Computed values

monoclinic H2NiSeO5 [C2/c] | r2SCAN | onset of strong absorption (10 per μm) 4.507 eV | reflectance at 589 nm 9.762 % | refractive index at 589 nm 1.909 | extinction coefficient at 589 nm 0.000 | refractive index at 193 nm 1.839 | extinction coefficient at 193 nm 0.496
TaMo3Se7Te [P3m1] | optB88-vdW | density of states within about 0.4 eV of the Fermi level 0.246 states/eV per atom
hexagonal RbMo3Se3 (rubidium molybdenum selenide) [P63/m], (0001)-oriented surface, 4.5 Å thick layer | r2SCAN | ionization energy 4.41 eV
tetragonal Ta2Pt9Al intermetallic [P4/mmm], Ti_Ta, 1 of 4 replaced | r2SCAN | lattice constant a 3.942 Å | lattice constant c 11.80 Å | mean distance from the doped site to its 12 nearest neighbours 2.782 Å | change in volume per atom -0.642 %